Calculated properties

In3Al2AsSb4 (space group R3m), -2% biaxial strain in the (10-10) plane by DFT-PBEsol -> volume per atom 30.3 Å³/atom
Cd2ZnSSe2 (space group P3m1, #156) by PET-MAD-S 1.6 (machine-learned potential) (remark: without LO-TO splitting) -> highest Γ-point phonon frequency 322 1/cm
TiZn3Ga3 (space group R-3m) by DFT-PBEsol -> calculated bandgap 0.00 eV
CaNiOS (space group Cmc2_1, #36) by MACE-MPA-0 (machine-learned potential) -> K_0 62 GPa
VWSe3Te (space group P3m1, #156), on the lattice of TaWSe3Te by r2SCAN+D3(BJ) -> average nearest-neighbor distance 2.556 Å, average distance from the V site to its 6 nearest neighbors 2.589 Å
Mn2HgSeTe2 (space group Cm, #8) by DFT-HSE06 (remark: not the ground state) -> wavenumber of the lowest-lying optical phonon at the Brillouin zone centre (negative if imaginary) 33.49 1/cm
Ba2MgIn3 (space group Cm), +1.5% biaxial strain in the (001) plane, other dimensions held by SevenNet-l3i5 (machine-learned potential) -> wavenumber of the lowest-lying optical phonon at the Brillouin zone centre (negative if imaginary) 45.16 1/cm
Ba3GeO5 (space group P-43m, #215) by DFT-PBEsol -> Poisson's ratio ν_H in the Hill approximation 0.357, longitudinal wave velocity of the polycrystalline aggregate 4.475 km s⁻¹, v_t (polycrystal) 2.107 km s⁻¹, Θ_D (elastic) 265.9 K
NiIn2 (space group Fm-3m, #225) by DFT (LDA) -> volume per atom 18.4 Å³/atom
ordered Cs0.5Rb0.5AgSe (space group P4mm, #99), on the lattice of CsRbNa2Se2 by DFT-HSE06 -> calculated bandgap 1.50 eV
Hf3TiCN3 (space group P4mm) by DFT-r2SCAN -> formation energy from the elements -1.72 eV/atom
PbGeO4 (space group P-42_1m, #113) by PET-OMAD-S (machine-learned potential) -> polycrystalline shear modulus in the Voigt-Reuss-Hill approximation 71.55 GPa, VRH-averaged elastic modulus E 187.3 GPa, elastic stiffness constant C11 187.6 GPa, elastic stiffness constant C12 126.8 GPa, elastic stiffness constant C13 136.4 GPa, elastic stiffness constant C33 368.4 GPa